Relaxed structures from a DFT study of Rh on Al's site in Ga7AlAs8 (F-43m)

They can include metastable forms and reference structures, such as a clean host or a free molecule. Learned potentials proposed many of the starting structures, and made any amorphous part.

A periodic cell (Al7As64Ga56Rh, charge +1, atomic moments summing to 0.7 μB), relaxed in r2SCAN:
128
Lattice="-11.3396 0 11.3396 0 11.3396 11.3396 -11.3396 11.3396 0" pbc="T T T"
Ga -5.664 5.675 0.012
As -1.416 1.407 1.421
As -4.246 4.25 1.415
As -7.086 7.091 1.419
As -9.923 9.927 1.414
Ga -5.669 2.841 2.836
Ga -8.499 5.669 2.837
Ga -11.337 8.506 2.837
As -4.249 1.418 4.248
As -1.415 4.251 4.247
As -9.917 7.091 4.249
As -4.249 7.088 4.249
As -7.086 9.925 4.25
As -9.907 12.773 4.245
As -7.08 4.258 4.255
As -12.761 9.915 4.258
Ga -5.669 0.005 5.665
Ga -8.499 2.842 5.667
Ga -2.837 2.842 5.668
Ga -11.329 5.676 5.671
Al -5.668 5.679 5.667
Ga -14.183 8.483 5.7
Ga -8.499 8.505 5.67
Ga -2.837 8.506 5.667
Ga -5.668 11.337 5.669
Al -11.336 11.351 5.682
As -7.085 1.418 7.084
As -9.921 4.253 7.086
As -4.256 4.259 7.08
As -12.744 7.084 7.099
As -7.086 7.087 7.086
As -1.417 7.091 7.086
As -15.591 9.93 7.088
As -9.915 9.93 7.077
As -4.249 9.926 7.087
As -12.762 12.761 7.083
As -7.072 12.773 7.081
As -9.939 15.595 7.085
Ga -11.335 2.839 8.505
Ga -5.666 2.841 8.498
Ga -14.135 5.677 8.544
Ga -8.502 5.672 8.501
Ga -2.836 5.67 8.499
Ga -16.977 8.481 8.496
Ga -11.326 8.518 8.506
Ga -5.67 8.507 8.499
Ga -14.165 11.342 8.511
Ga -8.502 11.346 8.501
Ga -11.347 14.164 8.511
Ga -8.494 16.969 8.498
As -9.911 1.412 9.913
As -12.735 4.245 9.941
As -7.086 4.253 9.919
As -15.578 7.085 9.935
As -9.921 7.087 9.915
As -4.25 7.091 9.917
As -18.418 9.911 9.912
As -12.755 9.92 9.925
As -7.079 9.934 9.913
As -1.411 9.922 9.923
As -15.593 12.759 9.913
As -9.92 12.757 9.922
As -4.241 12.765 9.917
As -12.755 15.597 9.918
As -7.08 15.591 9.938
As -9.908 18.435 9.91
Ga -11.334 0.006 11.334
Ga -14.166 2.836 11.34
Ga -8.503 2.841 11.336
Al -11.336 5.678 11.337
Ga -5.673 5.678 11.329
Ga -19.836 8.508 11.341
Ga -8.512 8.521 11.317
Ga -2.839 8.508 11.336
Al -16.999 11.349 11.337
Ga -11.34 11.341 11.34
Al -5.675 11.349 11.336
Ga -14.163 14.163 11.326
Ga -8.51 14.168 11.349
Al -11.337 16.995 11.335
Ga -14.171 8.516 11.355
As -9.935 4.249 12.739
As -7.103 7.095 12.733
As -15.589 15.591 12.733
As -12.757 7.085 12.755
As -15.6 9.932 12.761
As -9.926 9.922 12.754
As -4.26 9.916 12.759
As -18.428 12.773 12.765
As -12.758 12.757 12.76
As -7.083 12.76 12.759
As -9.921 15.598 12.757
As -12.764 18.432 12.762
Ga -8.539 5.69 14.133
Ga -11.336 2.84 14.169
Ga -14.174 5.672 14.174
Ga -17.005 8.506 14.177
Ga -11.357 8.517 14.168
Ga -5.697 8.491 14.171
Ga -19.839 11.342 14.173
Ga -14.178 11.344 14.178
Ga -8.512 11.346 14.165
Ga -16.991 14.203 14.181
Ga -11.331 14.168 14.169
Ga -14.18 16.971 14.177
Ga -14.178 22.671 14.176
As -9.937 7.09 15.575
As -12.762 9.932 15.6
As -7.089 9.93 15.585
As -15.598 12.776 15.602
As -9.916 12.762 15.594
As -12.744 15.593 15.596
As -18.429 15.698 15.582
As -15.65 18.378 15.628
Ga -11.348 5.677 17.003
Ga -8.496 8.485 16.976
Al -11.337 11.348 17
Ga -19.831 14.202 17.027
Ga -14.18 14.198 17.007
Rh -17.005 16.973 17.005
As -9.911 9.913 18.414
As -12.761 12.768 18.43
As -15.587 15.679 18.439
As -18.378 18.374 18.366
Ga -11.336 8.508 19.834
Ga -14.171 11.341 19.843
Ga -17.008 14.192 19.845
Ga -19.835 22.671 19.834

A periodic cell (Al7As64Ga56Rh), relaxed in r2SCAN:
128
Lattice="-11.3396 0 11.3396 0 11.3396 11.3396 -11.3396 11.3396 0" pbc="T T T"
Ga -2.826 2.819 0.021
As -1.424 1.38 1.431
As -4.246 4.247 1.428
As -7.08 7.092 1.429
As -9.922 9.905 1.421
Ga -5.668 2.828 2.842
Ga -0.014 2.822 2.83
Ga -8.499 5.669 2.842
As -1.424 4.25 4.248
As -9.922 12.764 4.249
As -4.255 1.4 4.255
As -7.083 4.251 4.258
As -9.914 7.09 4.26
As -4.254 7.093 4.255
As -12.782 9.88 4.271
As -7.082 9.944 4.257
Ga -8.499 2.828 5.67
Ga -2.841 2.829 5.666
Ga -11.33 5.675 5.681
Al -5.669 5.673 5.668
Ga -8.498 8.519 5.671
Al -11.349 11.334 5.663
As -7.086 1.399 7.083
As -9.915 4.247 7.09
As -4.258 4.251 7.08
As -12.732 7.09 7.114
As -7.084 7.092 7.081
As -1.424 7.094 7.08
As -15.591 9.904 7.089
As -4.254 9.943 7.082
As -9.904 9.955 7.081
As -12.76 12.753 7.079
As -7.065 12.828 7.068
As -9.933 15.6 7.076
Ga -11.323 2.82 8.511
Ga -5.673 2.828 8.495
Ga -8.505 5.679 8.5
Ga -2.841 5.672 8.494
Ga -11.317 8.535 8.499
Ga -5.672 8.52 8.493
Ga -14.177 11.336 8.5
Ga -8.486 11.394 8.481
Ga -11.348 14.179 8.496
Ga -14.067 5.68 8.617
As -9.911 1.381 9.912
As -7.093 4.248 9.91
As -9.923 7.1 9.915
As -4.259 7.093 9.91
As -18.409 9.882 9.903
As -12.754 9.932 9.923
As -1.413 9.904 9.924
As -7.083 9.956 9.897
As -15.598 12.753 9.916
As -9.921 12.777 9.918
As -4.242 12.753 9.933
As -12.76 15.601 9.915
As -7.075 15.597 9.94
As -9.9 18.412 9.905
As -12.703 4.217 9.978
As -15.563 7.092 9.954
Ga -8.51 2.822 11.322
Al -11.338 5.687 11.338
Ga -5.684 5.679 11.322
Ga -8.506 8.54 11.305
Al -17.013 11.334 11.33
Al -5.667 11.331 11.349
Ga -11.34 11.356 11.335
Ga -14.179 14.177 11.326
Ga -8.5 14.176 11.349
Al -11.339 17.003 11.339
Ga -14.18 19.831 11.346
Ga -8.497 19.833 11.336
Ga -11.337 22.661 11.342
Ga -16.996 5.677 11.356
Ga -14.175 8.537 11.365
As -9.975 4.22 12.704
As -7.118 7.098 12.718
As -9.928 9.934 12.748
As -15.602 15.599 12.736
As -12.757 7.099 12.757
As -4.266 9.885 12.775
As -15.596 9.955 12.776
As -18.432 12.76 12.753
As -12.758 12.775 12.754
As -7.082 12.752 12.76
As -9.92 15.598 12.761
As -12.777 18.411 12.777
Ga -8.612 5.689 14.059
Ga -14.173 5.679 14.176
Ga -17.005 8.52 14.183
Ga -11.365 8.538 14.173
Ga -19.849 11.344 14.17
Ga -8.505 11.336 14.173
Ga -14.194 11.394 14.192
Ga -17.044 14.233 14.174
Ga -11.334 14.176 14.179
Ga -14.213 16.983 14.206
Ga -17.034 19.78 14.196
Ga -11.349 19.831 14.183
Ga -14.185 22.641 14.187
As -18.516 15.746 15.488
As -9.95 7.095 15.561
As -7.091 9.904 15.585
As -12.776 9.957 15.594
As -15.61 12.83 15.61
As -9.92 12.752 15.596
As -12.748 15.597 15.603
As -15.718 18.311 15.692
Ga -11.349 5.679 16.995
Ga -14.179 8.52 17.005
Al -11.328 11.332 17.014
Ga -17.006 11.377 17.008
Ga -19.832 14.239 16.972
Rh -17.002 16.775 17.006
Ga -19.804 19.77 16.986
Ga -14.216 19.77 17.031
Ga -17.012 22.655 17.007
Ga -14.185 14.235 17.053
As -18.304 18.3 18.314
As -9.896 9.879 18.408
As -12.753 12.759 18.431
As -15.506 15.73 18.539
Ga -19.805 16.982 19.813
Ga -22.668 19.832 19.839
Ga -16.985 19.775 19.814
Ga -19.832 22.64 19.834
Ga -14.165 11.34 19.851
Ga -16.97 14.222 19.851

A periodic cell (Al7As64Ga56Rh, charge +2), relaxed in r2SCAN:
128
Lattice="-11.3396 0 11.3396 0 11.3396 11.3396 -11.3396 11.3396 0" pbc="T T T"
Ga -2.84 2.843 0.004
Ga -5.667 5.673 0.014
Ga -8.498 8.501 0.009
As -1.414 1.42 1.415
As -4.252 4.256 1.425
As -7.083 7.088 1.424
As -9.921 9.928 1.419
Ga -2.838 0.009 2.84
Ga -5.673 2.839 2.838
Ga -0.004 2.842 2.842
Ga -8.499 5.665 2.836
Ga -11.33 8.5 2.841
Ga -8.495 11.337 2.843
As -12.757 9.921 4.24
As -9.915 12.765 4.245
As -4.253 1.425 4.254
As -7.082 4.257 4.254
As -1.424 4.256 4.254
As -9.912 7.087 4.253
As -4.253 7.086 4.254
As -7.083 9.914 4.252
Ga -5.667 0.013 5.67
Ga -8.498 2.839 5.662
Ga -2.836 2.839 5.675
Ga -11.322 5.672 5.668
Al -5.667 5.672 5.669
Ga -0.013 5.672 5.669
Ga -14.16 8.515 5.704
Ga -8.5 8.504 5.676
Al -11.337 11.342 5.68
Ga -5.667 11.325 5.667
Ga -8.508 14.167 5.708
As -7.083 1.425 7.085
As -9.911 4.256 7.084
As -4.252 4.257 7.084
As -12.74 7.09 7.084
As -7.082 7.086 7.083
As -1.423 7.088 7.085
As -15.59 9.933 7.086
As -9.921 9.925 7.084
As -4.252 9.914 7.084
As -7.084 12.744 7.086
As -12.753 12.758 7.083
As -9.931 15.595 7.087
Ga -8.499 0.011 8.5
Ga -11.332 2.844 8.496
Ga -5.661 2.84 8.5
Ga -14.161 5.711 8.513
Ga -8.499 5.679 8.501
Ga -2.835 5.665 8.501
Ga -16.974 8.517 8.516
Ga -11.326 8.516 8.514
Ga -5.675 8.503 8.501
Ga -0.007 8.501 8.499
Ga -14.162 11.349 8.512
Ga -8.512 11.329 8.514
Ga -2.842 11.337 8.495
Ga -11.348 14.166 8.513
Ga -5.707 14.168 8.509
Ga -8.511 16.977 8.512
As -9.924 1.421 9.924
As -12.758 4.245 9.918
As -7.083 4.256 9.913
As -15.592 7.089 9.933
As -9.919 7.089 9.922
As -4.252 7.087 9.914
As -18.438 9.924 9.922
As -12.753 9.924 9.922
As -7.083 9.925 9.922
As -1.417 9.929 9.922
As -15.59 12.758 9.92
As -9.92 12.758 9.921
As -4.243 12.765 9.915
As -12.753 15.598 9.922
As -7.085 15.596 9.932
As -9.918 18.44 9.918
Ga -11.338 0.002 11.339
Ga -8.495 2.843 11.333
Al -11.337 5.686 11.337
Ga -5.667 5.671 11.325
Ga -14.162 8.515 11.347
Ga -8.51 8.515 11.33
Ga -2.839 8.5 11.331
Al -16.994 11.344 11.338
Ga -11.335 11.34 11.337
Al -5.678 11.342 11.338
Ga -14.16 14.165 11.326
Ga -8.51 14.166 11.348
Al -11.338 17.001 11.34
As -7.082 7.089 12.744
As -15.586 15.594 12.744
As -9.918 4.244 12.758
As -12.754 7.088 12.755
As -15.591 9.925 12.753
As -9.92 9.924 12.756
As -4.237 9.922 12.758
As -18.432 12.765 12.763
As -12.752 12.756 12.754
As -7.081 12.758 12.755
As -9.919 15.598 12.754
As -12.76 18.438 12.762
Ga -14.174 5.679 14.176
Ga -8.513 5.708 14.163
Ga -16.998 8.504 14.175
Ga -11.346 8.514 14.164
Ga -5.701 8.516 14.161
Ga -14.16 11.328 14.161
Ga -8.509 11.348 14.164
Ga -16.966 14.168 14.166
Ga -11.324 14.164 14.16
Ga -14.165 16.975 14.167
As -9.932 7.089 15.594
As -12.752 9.925 15.592
As -7.083 9.933 15.592
As -15.588 12.744 15.589
As -9.918 12.758 15.591
As -18.384 15.639 15.632
As -12.74 15.594 15.587
As -15.634 18.39 15.635
Ga -14.174 8.504 17
Ga -8.515 8.517 16.975
Al -11.338 11.344 16.994
Ga -14.165 14.169 16.965
Rh -17.008 17.008 17.01
As -9.921 9.925 18.439
As -12.762 12.766 18.431
As -15.63 15.639 18.385
As -18.382 18.39 18.384

A periodic cell (Al7As64Ga56Rh, charge -2, atomic moments summing to 1.4 μB), relaxed in r2SCAN:
128
Lattice="-11.3396 0 11.3396 0 11.3396 11.3396 -11.3396 11.3396 0" pbc="T T T"
Ga -11.338 11.336 0
As -1.419 1.405 1.426
As -4.25 4.25 1.415
As -7.086 7.088 1.413
As -9.923 9.918 1.419
Ga -8.508 5.674 2.834
Ga -11.338 14.165 2.831
As -4.257 1.405 4.255
As -7.088 4.252 4.253
As -1.415 4.252 4.252
As -9.929 7.088 4.257
As -4.256 7.09 4.254
As -12.765 9.912 4.262
As -7.087 9.937 4.256
As -9.93 12.752 4.257
Ga -2.836 2.83 5.666
Al -5.671 5.67 5.669
Ga -8.507 8.512 5.669
Al -11.346 11.334 5.658
As -7.088 1.404 7.084
As -9.928 4.25 7.09
As -4.255 4.251 7.087
As -12.774 7.086 7.093
As -7.086 7.089 7.086
As -1.413 7.091 7.085
As -15.596 9.891 7.086
As -9.919 9.936 7.088
As -4.253 9.938 7.088
As -12.757 12.752 7.085
As -7.075 12.809 7.08
As -9.909 15.598 7.083
Ga -5.676 2.829 8.505
Ga -8.51 5.67 8.506
Ga -2.835 5.675 8.505
Ga -11.345 8.503 8.49
Ga -5.667 8.513 8.505
Ga -14.19 11.327 8.491
Ga -8.487 11.372 8.483
Ga -11.334 14.186 8.491
Ga -14.134 5.635 8.551
As -9.916 1.406 9.918
As -7.09 4.253 9.926
As -15.587 7.088 9.913
As -9.927 7.093 9.921
As -4.256 7.089 9.927
As -18.418 9.91 9.914
As -12.761 9.922 9.922
As -7.088 9.938 9.914
As -1.415 9.914 9.923
As -4.253 12.742 9.941
As -15.596 12.752 9.923
As -9.923 12.764 9.921
As -12.757 15.594 9.922
As -7.084 15.595 9.91
As -9.918 18.417 9.92
As -12.719 4.235 9.963
Al -11.338 5.669 11.342
Ga -14.19 8.504 11.341
Ga -8.497 8.508 11.334
Al -17.023 11.333 11.333
Ga -11.343 11.342 11.34
Al -5.661 11.331 11.349
Ga -19.851 14.164 11.341
Ga -14.188 14.187 11.345
Ga -8.495 14.186 11.334
Ga -2.827 14.161 11.342
Al -11.339 17.017 11.339
Ga -17.016 17.013 11.357
Ga -14.171 19.847 11.351
As -9.955 4.238 12.725
As -18.424 12.751 12.748
As -12.758 7.092 12.755
As -7.099 7.094 12.761
As -15.594 9.938 12.763
As -9.925 9.923 12.759
As -4.26 9.914 12.762
As -12.762 12.764 12.761
As -7.088 12.753 12.756
As -15.597 15.597 12.772
As -9.926 15.593 12.757
As -12.759 18.418 12.759
Ga -8.544 5.643 14.135
Ga -14.173 5.67 14.172
Ga -17.014 8.513 14.174
Ga -11.346 8.506 14.187
Ga -8.496 11.33 14.186
Ga -19.851 11.35 14.169
Ga -14.198 11.371 14.196
Ga -17.071 14.222 14.196
Ga -11.351 14.189 14.19
Ga -5.668 14.169 14.173
Ga -14.218 17.055 14.214
Ga -16.969 19.795 14.209
Ga -11.351 19.847 14.173
Ga -14.173 22.661 14.174
As -9.917 7.092 15.583
As -12.766 9.938 15.594
As -7.091 9.893 15.59
As -15.604 12.809 15.605
As -9.927 12.754 15.593
As -12.779 15.598 15.599
As -18.466 15.678 15.552
As -15.694 18.335 15.672
Ga -14.175 8.513 17.013
Al -11.331 11.331 17.02
Ga -17.009 11.373 17.012
Ga -19.822 14.223 16.95
Ga -8.508 14.169 17.012
Rh -16.993 16.835 17.024
Ga -22.663 17.013 17.004
Ga -11.36 17.01 17.015
Ga -14.224 19.786 16.962
Ga -17.013 22.647 17.007
Ga -14.188 14.21 17.076
Ga -19.807 19.791 17.052
As -18.343 18.33 18.33
As -9.916 9.912 18.418
As -12.741 12.742 18.426
As -15.538 15.641 18.491
Ga -16.948 14.209 19.84
Ga -19.803 17.051 19.804
Ga -22.665 19.847 19.848
Ga -17.057 19.784 19.799
Ga -19.847 22.659 19.846
Ga -14.164 11.348 19.855
Ga -11.342 14.162 19.853
Ga -17.005 17.01 22.665
Ga -19.848 19.848 22.669

A periodic cell (Al7As64Ga56Rh, charge -1, atomic moments summing to 0.7 μB), relaxed in r2SCAN:
128
Lattice="-11.3396 0 11.3396 0 11.3396 11.3396 -11.3396 11.3396 0" pbc="T T T"
Ga -2.819 2.826 0.015
Ga -11.33 11.334 0.002
As -1.39 1.421 1.433
As -4.246 4.252 1.421
As -7.092 7.083 1.42
As -9.921 9.915 1.424
Ga -5.672 2.837 2.833
Ga -5.67 8.502 2.835
Ga -14.164 11.346 2.835
Ga -8.505 11.342 2.836
As -4.249 1.425 4.251
As -7.091 4.256 4.254
As -1.398 4.259 4.255
As -9.944 7.08 4.259
As -4.249 7.085 4.254
As -12.768 9.92 4.259
As -7.091 9.916 4.257
As -9.887 12.776 4.27
Ga -2.825 2.842 5.667
Al -5.67 5.67 5.668
Ga -8.518 8.499 5.67
Al -11.332 11.346 5.659
Ga -5.67 11.337 5.676
As -7.094 1.424 7.084
As -9.944 4.257 7.084
As -4.25 4.258 7.083
As -12.838 7.069 7.071
As -7.09 7.084 7.084
As -1.397 7.084 7.081
As -15.602 9.934 7.09
As -9.95 9.907 7.084
As -4.246 9.916 7.09
As -7.088 12.74 7.106
As -12.742 12.765 7.08
As -9.873 15.603 7.08
Ga -5.672 2.84 8.501
Ga -8.519 5.671 8.5
Ga -2.825 5.672 8.498
Ga -11.393 8.483 8.479
Ga -5.673 8.504 8.505
Ga -8.524 11.325 8.495
Ga -2.818 11.324 8.514
Ga -14.176 11.352 8.492
Ga -11.316 14.193 8.487
Ga -5.675 14.076 8.607
As -9.919 1.417 9.922
As -12.762 4.252 9.927
As -7.093 4.258 9.917
As -15.599 7.091 9.927
As -9.954 7.086 9.905
As -4.248 7.088 9.917
As -18.424 9.927 9.927
As -12.769 9.926 9.918
As -7.098 9.922 9.918
As -1.391 9.905 9.918
As -15.596 12.761 9.919
As -9.925 12.762 9.921
As -12.744 15.597 9.914
As -7.091 15.576 9.939
As -9.889 18.409 9.905
As -4.221 12.703 9.978
Al -11.331 5.659 11.349
Ga -5.675 5.677 11.338
Ga -14.174 8.498 11.342
Ga -8.528 8.502 11.318
Al -17.007 11.338 11.34
Ga -11.349 11.347 11.335
Al -5.681 11.336 11.341
Ga -19.842 14.173 11.344
Ga -14.177 14.187 11.329
Al -11.333 17.02 11.331
Ga -5.67 17.004 11.339
Ga -14.163 19.843 11.335
Ga -8.523 14.186 11.356
As -7.095 7.112 12.735
As -4.226 9.97 12.711
As -15.6 15.592 12.746
As -9.888 4.266 12.777
As -12.743 7.087 12.759
As -15.591 9.921 12.758
As -9.928 9.932 12.75
As -18.426 12.75 12.752
As -12.769 12.764 12.755
As -7.094 12.761 12.757
As -9.951 15.596 12.774
As -12.761 18.421 12.756
Ga -5.68 8.601 14.082
Ga -14.163 5.671 14.175
Ga -11.317 8.496 14.183
Ga -14.175 11.337 14.181
Ga -8.527 11.364 14.18
Ga -22.647 14.178 14.184
Ga -17.019 14.181 14.179
Ga -11.392 14.202 14.198
Ga -19.755 16.995 14.216
Ga -8.517 17.01 14.178
Ga -14.253 17.06 14.186
Ga -11.356 19.844 14.175
As -15.742 18.507 15.505
As -9.874 7.089 15.593
As -12.745 9.919 15.591
As -7.095 9.947 15.573
As -15.598 12.749 15.59
As -9.953 12.776 15.596
As -12.837 15.612 15.611
As -18.261 15.669 15.661
Ga -14.163 8.502 17.009
Al -11.332 11.328 17.019
Ga -5.674 11.345 17.003
Ga -19.751 14.223 16.991
Ga -8.519 14.181 17.009
Ga -22.64 17.014 17.004
Rh -16.778 16.995 17.011
Ga -11.385 17.009 17.011
Ga -19.755 19.805 17.031
Ga -14.259 19.829 16.965
Ga -14.242 14.181 17.058
As -18.265 18.353 18.346
As -9.889 9.905 18.411
As -12.757 12.749 18.427
As -15.723 15.489 18.517
Ga -11.35 14.168 19.849
Ga -19.753 17.037 19.798
Ga -14.249 16.96 19.833
Ga -22.644 19.834 19.839
Ga -17.026 19.836 19.834
Ga -19.843 22.673 19.844
Ga -19.845 19.843 22.673

A periodic cell (Al7As64Ga56Rh, charge +1, atomic moments summing to 0.7 μB), relaxed in r2SCAN with forces of up to 0.12 eV/Å left:
128
Lattice="-11.3396 0 11.3396 0 11.3396 11.3396 -11.3396 11.3396 0" pbc="T T T"
Ga -2.834 2.834 0.004
Ga -5.667 5.673 0.011
Ga -11.336 11.336 -0.001
As -1.414 1.414 1.417
As -4.249 4.253 1.421
As -7.084 7.093 1.421
As -9.917 9.919 1.412
Ga -5.67 2.837 2.838
Ga -0.002 2.835 2.838
Ga -8.498 5.672 2.839
Ga -2.837 5.676 2.838
Ga -11.338 8.503 2.834
Ga -14.175 11.337 2.839
As -12.754 9.921 4.247
As -9.924 12.756 4.247
As -4.252 1.417 4.251
As -7.084 4.255 4.254
As -1.42 4.254 4.251
As -9.917 7.094 4.253
As -4.255 7.09 4.256
As -7.086 9.931 4.252
Ga -5.667 0.003 5.666
Ga -8.5 2.836 5.667
Ga -2.837 2.836 5.67
Ga -11.329 5.674 5.669
Al -5.667 5.671 5.668
Ga -0.009 5.673 5.667
Ga -14.171 8.511 5.684
Ga -8.498 8.51 5.67
Al -11.339 11.339 5.674
Ga -8.514 14.174 5.684
As -7.084 1.415 7.083
As -9.917 4.253 7.086
As -4.253 4.255 7.083
As -12.747 7.093 7.084
As -7.081 7.09 7.081
As -1.419 7.094 7.084
As -15.583 9.932 7.086
As -9.917 9.929 7.082
As -4.25 9.932 7.086
As -12.754 12.759 7.08
As -7.086 12.761 7.085
As -9.932 15.592 7.085
Ga -11.331 2.833 8.502
Ga -5.667 2.837 8.498
Ga -14.174 5.693 8.502
Ga -8.499 5.676 8.497
Ga -2.838 5.672 8.497
Ga -16.98 8.498 8.492
Ga -11.329 8.518 8.506
Ga -5.669 8.51 8.496
Ga -8.507 11.344 8.506
Ga -14.168 11.354 8.51
Ga -11.35 14.175 8.51
Ga -5.685 14.177 8.509
Ga -8.499 16.986 8.497
As -9.918 1.41 9.921
As -12.757 4.25 9.918
As -7.086 4.255 9.915
As -15.588 7.092 9.934
As -9.919 7.089 9.918
As -4.251 7.094 9.916
As -18.422 9.912 9.91
As -12.755 9.929 9.921
As -7.082 9.928 9.916
As -1.41 9.919 9.921
As -15.596 12.762 9.923
As -9.921 12.765 9.92
As -4.246 12.758 9.923
As -12.762 15.601 9.919
As -7.084 15.594 9.932
As -9.914 18.424 9.915
Ga -8.499 2.835 11.332
Al -11.336 5.685 11.338
Ga -5.669 5.675 11.327
Ga -8.508 8.518 11.327
Al -17.002 11.338 11.334
Ga -11.34 11.35 11.337
Al -5.677 11.339 11.339
Ga -14.172 14.178 11.333
Ga -8.51 14.175 11.349
Al -11.335 17.003 11.336
Ga -14.172 19.841 11.338
Ga -14.168 8.52 11.35
As -7.084 7.093 12.747
As -9.917 4.249 12.759
As -12.757 7.088 12.756
As -15.594 9.931 12.76
As -9.923 9.93 12.752
As -4.245 9.92 12.756
As -18.428 12.759 12.754
As -12.756 12.767 12.755
As -7.081 12.76 12.755
As -15.594 15.601 12.752
As -9.919 15.601 12.761
As -12.753 18.43 12.754
Ga -8.503 5.694 14.175
Ga -17.006 8.51 14.179
Ga -11.352 8.522 14.165
Ga -5.686 8.509 14.174
Ga -19.843 11.343 14.172
Ga -14.171 11.346 14.169
Ga -8.513 11.354 14.166
Ga -16.994 14.182 14.174
Ga -11.333 14.177 14.17
Ga -14.174 17.002 14.175
As -9.935 7.093 15.586
As -12.76 9.931 15.594
As -7.089 9.933 15.584
As -15.592 12.761 15.592
As -9.924 12.761 15.595
As -18.402 15.622 15.635
As -12.75 15.599 15.592
As -15.626 18.403 15.632
Ga -14.177 8.51 17.006
Ga -8.495 8.499 16.98
Ga -17.008 11.345 17.008
Al -11.333 11.336 17.002
Ga -14.17 14.179 16.994
Rh -16.996 17.003 16.999
As -9.91 9.912 18.424
As -12.752 12.758 18.43
As -15.627 15.62 18.398
As -18.377 18.374 18.375
Ga -14.169 11.341 19.845
Ga -22.671 19.839 19.84
Ga -19.836 22.672 19.837
Ga -19.838 19.84 22.672

A periodic cell (Al3As32Ga28Rh, charge +2), relaxed in HSE06:
64
Lattice="0 11.3396 0 -11.3396 0 0 0 0 11.3396" pbc="T T T"
Al -0.008 5.692 0.007
Ga -2.822 8.513 0.012
Al -5.645 11.328 0.007
As -7.091 1.422 1.41
As -1.413 1.416 1.413
As -9.913 4.246 1.409
As -4.245 4.249 1.397
As -7.086 7.09 1.393
As -1.442 7.081 1.443
As -9.92 9.925 1.415
As -4.256 9.892 1.441
Ga -8.508 0.012 2.826
Ga -11.324 2.827 2.823
Ga -5.613 2.822 2.811
Ga -2.848 5.622 2.848
Ga -8.512 5.723 2.81
Ga -5.714 8.487 2.846
Ga -0.011 8.514 2.822
Ga -2.823 11.323 2.82
As -4.243 1.4 4.243
As -1.396 4.251 4.246
As -9.936 7.091 4.242
As -7.083 9.939 4.246
As -9.911 1.426 4.257
As -7.046 4.289 4.252
As -1.441 9.895 4.254
As -4.35 6.986 4.355
Ga -2.814 2.826 5.611
Ga -8.51 8.522 5.61
Al -0.007 11.327 5.646
Ga -5.667 0.006 5.666
Ga -8.499 2.835 5.694
Rh -5.716 5.62 5.707
Ga -11.331 5.67 5.667
Ga -2.844 8.491 5.716
As -4.256 4.3 7.04
As -7.037 7.08 7.04
As -7.079 1.414 7.081
As -1.413 1.425 7.087
As -9.923 4.255 7.078
As -1.396 7.09 7.086
As -9.91 9.921 7.089
As -4.246 9.941 7.084
Ga -8.503 0.01 8.503
Ga -2.824 0.014 8.508
Ga -11.325 2.832 8.502
Ga -5.695 2.84 8.497
Ga -8.497 5.64 8.495
Ga -2.811 5.725 8.514
Ga -11.322 8.511 8.51
Ga -5.611 8.526 8.512
As -9.926 1.41 9.926
As -4.26 1.427 9.907
As -1.411 4.245 9.911
As -7.079 4.258 9.922
As -9.907 7.076 9.907
As -4.245 7.093 9.936
As -7.09 9.923 9.912
As -1.416 9.921 9.917
Ga -8.502 2.833 11.324
Ga -2.824 2.825 11.323
Ga -5.665 5.668 11.332
Ga -8.512 8.513 11.324
Ga 0 11.336 11.337

A periodic cell (Al3As32Ga28Rh, charge +1, net moment 1 μB), relaxed in HSE06:
64
Lattice="0 11.3396 0 -11.3396 0 0 0 0 11.3396" pbc="T T T"
Ga -8.504 2.831 0.002
Al -0.001 5.681 0
Ga -2.821 8.514 0.003
Al -5.655 11.335 0
As -7.079 1.431 1.43
As -1.412 1.421 1.412
As -9.904 4.256 1.429
As -4.241 4.262 1.411
As -7.075 7.095 1.41
As -1.413 7.089 1.413
As -9.914 9.923 1.412
As -4.247 9.922 1.412
Ga -8.502 0.006 2.833
Ga -11.33 2.834 2.832
Ga -5.626 2.854 2.847
Ga -8.482 5.71 2.846
Ga -2.832 5.678 2.831
Ga -5.658 8.504 2.831
Ga -0.003 8.514 2.822
Ga -2.822 11.332 2.821
As -4.249 1.4 4.248
As -1.411 4.262 4.241
As -9.934 7.087 4.248
As -7.074 9.924 4.24
As -1.414 9.922 4.247
As -9.921 1.416 4.253
As -7.061 4.275 4.334
As -4.28 7.056 4.278
Ga -2.849 2.856 5.625
Ga -8.48 8.487 5.625
Ga -8.516 2.821 5.694
Ga -11.338 5.665 5.671
Rh -5.669 5.666 5.665
Ga -2.832 8.503 5.658
Ga -5.672 11.338 5.671
Al 0 11.335 5.655
As -7.09 1.405 7.09
As -1.431 1.432 7.077
As -9.931 4.246 7.089
As -4.338 4.278 7.06
As -7.057 6.998 7.059
As -1.411 7.095 7.074
As -9.904 9.905 7.078
As -4.241 9.924 7.073
Ga -2.833 0.006 8.502
Ga -5.695 2.821 8.515
Ga -0.003 2.831 8.504
Ga -8.515 5.642 8.514
Ga -2.847 5.711 8.482
Ga -11.329 8.503 8.502
Ga -5.625 8.489 8.481
Ga -8.505 11.332 8.504
As -9.922 1.413 9.922
As -4.253 1.416 9.919
As -7.09 4.246 9.93
As -1.43 4.256 9.902
As -9.92 7.081 9.919
As -4.249 7.088 9.935
As -7.079 9.905 9.903
As -1.413 9.923 9.913
Ga -2.832 2.834 11.33
Ga -5.672 5.664 11.338
Ga -8.503 8.503 11.33
Ga -11.337 11.338 11.336
